monoclinic ScSb5Se6Te3 in Cm, sheet, number of layers: 2 by HSE06+D3 → calculated smallest direct gap 0.626 eV
orthorhombic SrLaCuTe3 in Cmcm, Zn_Cu, 1-in-6 replacement by MS-B86bl (remark: doubtful: it includes the strain energy of another functional's geometry) → substitution energy 0.45 eV
layered perovskite distrontium ruthenate in I4/mmm, Bi_Ru, 1-in-5 replacement by DFT (PBEsol) → density of states within about 0.4 eV of the Fermi level 0.417 states/eV per atom
hexagonal ordered LaCuGe0.5Sn0.5 in P-6m2, V_La⁰, 24-atom simulation cell by DFT (LDA) (remark: doubtful) → density of states within about 0.4 eV of the Fermi level 0.604 states/eV per atom
monoclinic PtTe5 in P2/m by DFT (PBEsol) (remark: without LO-TO splitting) → highest zone-center phonon 164 cm⁻¹
(001)-oriented triclinic Mg5Rh4Ga2 surface in P-1, thickness t = 7.5 Å by hybrid DFT (HSE06) → calculated band gap 0.00 eV
rhombohedral Sc4AgZn2In in R-3m, Mg_Zn, 1-in-8 replacement by DFT (LDA) → density of states within about 0.4 eV of the Fermi level 0.924 states/eV per atom
orthorhombic ordered SrIn1.5Ga0.5S4 in P222 by DFT (r2SCAN) → volume 25.7 Å³ per atom
(100)-oriented tetragonal Hf2CN surface in P4/nmm, thickness t = 4.8 Å by HSE03+SOC → density of states within about 0.2 eV of the Fermi level 0.395 states/eV per atom
monoclinic ordered Cd0.2Hg0.2Mg0.6Se in Cm by r2SCAN50 → median energy of the optical transitions 8.726 eV
trigonal AgTlSnF6 in P312, Ar_i⁰, 27-atom simulation cell by AM05 → calculated widest gap near the Fermi level 2.700 eV, calculated gap between filled and empty levels 2.700 eV
(110)-oriented CsCl-type LaAg surface, thickness t = 8.0 Å by r2SCAN+SOC → surface energy 0.83 J/m²
orthorhombic Ba4ZnCuH12 in Cmmm by MACE-MPA-0 (machine-learned potential) → elastic Debye temperature 311.8 K
monoclinic Rb2K2AuBr2Cl in P2/m by PET-OMAD-S (machine-learned potential) → shear modulus (Hill average) 7.16 GPa, Young's modulus (Hill average) 18.19 GPa, highest zone-centre vibration of the computed cell 123.5 cm⁻¹, energy of mixing from Rb4AuBr2Cl and K4AuBr2Cl in the P2/m structure 4.519 meV/atom, Poisson's ratio (Hill average) 0.271, longitudinal speed of sound in a polycrystal 2.508 km/s
gudmundite (FeSbS) by DFT (r2SCAN) → formation energy -0.27 eV per atom
monoclinic ordered ScSbSe1.5Te1.5 in Cm by rVV10 → volume 29.3 Å³ per atom
orthorhombic Zr3Ti2C4N in Imm2 by DFT (PBEsol) → formation energy -1.09 eV per atom
tetragonal LaCuIrGe2 in I-4m2, Pd_Ir, 1-in-5 replacement by DFT (r2SCAN) → lattice constant a 4.267 Å, lattice constant c 10.27 Å, mean distance from the doped site to its 4 nearest neighbours 2.522 Å, change in volume per atom 0.545 %
tetragonal Au8Al in I4/mmm by DFT (PBEsol) → formation energy -0.12 eV per atom
monoclinic Ba2IrRh3Ga10 in Cm by DFT (r2SCAN) → formation energy -0.59 eV per atom
tetragonal Ca2Ru2O7 in I4_1/amd, Pb_Ru, 1-in-8 replacement by DFT (PBEsol) → density of states within about 0.4 eV of the Fermi level 0.659 states/eV per atom
(001)-oriented tetragonal PdNi4Cu4 surface in I4/mmm, thickness t = 3.5 Å by HSEsol → magnetic moment 0.46 μB per atom
hexagonal Zr5Si3N in P6_3/mcm, Hf_Zr (8-fold site), 1-in-20 replacement by SevenNet-l3i5 (machine-learned potential) → substitution energy 0.07 eV
orthorhombic Lu2TiO5 in Cmcm by r2SCAN+D3(BJ)-ATM → volume 13.8 Å³ per atom